First-principles data

| formula | case | theory | remark | result |
|---|---|---|---|---|
| amorphous InGaZnO4 | In atom (bonded to 5 O; 2.68 Å from the defect) at an O vacancy holding two H (charge +2; as one H on metal and a hydroxyl; the missing O was bonded to 3 In; nearest metals In at 2.0 Å, In at 2.1 Å, In at 2.3 Å, Zn at 3.1 Å and In at 3.2 Å) | LAK on r2SCAN geometries | such values missed their lab check, which had only other elements; a learned potential made the glass | ¹¹⁵In quadrupole coupling C_Q (eQV_zz/h) -176 MHz |
| the aqueous cleavage of the Hf-O bond of Hf(OH)3-OTi(OH)3 (a cluster model of doped or mixed HfO2) by HF with H3O⁺ | 3 further explicit waters, etchant at 1 mol/L, its parts already together, a path on which the metal first binds the new group | r2SCAN-D4/SMD//B3LYP-D4 | this method missed its lab check; no saddle was found, so a constrained structure stands in for it; includes the metal's uptake of water; the metal may hold too few waters; forms with a further bridge, which can be much lower, were left out | Gibbs energy ΔG of the Hf–O bond-breaking transition state TS3 at 25 °C referenced to infinitely separated reactants -53.5 kJ/mol |
| silanol-terminated alpha-quartz SiO<sub>2</sub> (0001) surface (9.7 geminal OH/nm²) after a HCl uptake of 2.8 molecules/nm² | removal of one surface atom as H2O(g), 1.44 nm^2 surface supercell | HSE06//r2SCAN+rVV10 | not checked against measurements; an upper bound | minimum removal energy over the sites sampled, any ligands coming from the surface 0.75 eV |
| stack of ZrO<sub>2</sub> (monoclinic, (010) orientation) between TiN(001) electrodes with its oxygen content raised by 5.5 atoms/nm² | Ti atom (bonded to 5 N at 2.00 to 2.38 Å, 1 O at 2.20 Å and 1 Cl at 2.39 Å; bonded to the added Cl; in the electrode's outer plane) at Cl on O's site (2.1 Å into the monoclinic ZrO2(010) from the electrode's outer plane) in a stack | LAK ΔSCF on r2SCAN geometries | atoms' shifts narrowly missed their lab check; one small model of the interface | E<sub>B</sub>(Ti 2p3/2) relative to E<sub>F</sub>, calibrated to one measured peak 455.68 eV; ΔE<sub>B</sub>(Ti 2p) relative to the electrode-interior average without the defect 0.76 eV |